{"formula": "orthorhombic ZrTe5 (zirconium pentatelluride)", "sg": "Cmcm", "xc": "vdW-DF3-opt2", "E_form [eV/atom]": -0.48}
{"formula": "BiCuO2", "sg": "P21/m", "xc": "rev-vdW-DF2", "E_form [eV/atom]": -0.99}
{"formula": "Sc3PdGa3", "sg": "C2/m", "xc": "DFT (r2SCAN)", "E_form [eV/atom]": -0.76}
{"formula": "monoclinic Co2GeAs", "sg": "P21/c", "xc": "DFT (PBEsol)", "E_form [eV/atom]": -0.38}
{"formula": "Ni6(P3O10)(P2O7)2", "sg": "P21/m", "xc": "r2SCAN+U", "E_form [eV/atom]": -2.07}
{"formula": "SnSe2", "sg": "Fdd2", "xc": "DFT (r2SCAN)", "E_form [eV/atom]": -0.39, "experiment": "SnSe2 (P-3m1): formation enthalpy -125 kJ/mol, or -0.432 eV/atom (298 K)"}
{"formula": "rhombohedral Mn3Co4Ge", "sg": "R-3m", "xc": "DFT (r2SCAN)", "E_form [eV/atom]": -0.20}
{"formula": "cubic NdCu3Fe4O12", "sg": "Im-3", "xc": "r2SCAN+U", "E_form [eV/atom]": -1.57}